Calculated properties

With r²SCAN+rVV10, we obtain for monoclinic C₆H₅N₂NaO₆ (space group #5) a hole density of states mass of 6.8 m_e, an effective density of valence states at 300 K of 4.5e+20 per cm³ and a distance to the next valence band of 0.00 eV.